First-principles data

Crystal & Space group & System & Theory & Remark & Result \\
\hline
ordered Hf$_{0.5}$Zr$_{0.5}$O$_2$ & P$\bar{1}$ & tungsten-on-zirconium substitution, alloy with an ordered atomic arrangement & DFT-r2SCAN & this charge state isn't settled & Bader charge of the W atom (defect charge -3) 1.38 e; Bader charge of the W atom (defect charge -4) 1.15 e \\
rutile MgF2 & P42/mnm & interstitial W & DFT-r2SCAN & - & Bader charge of the W atom (defect charge -2) -1.20 e \\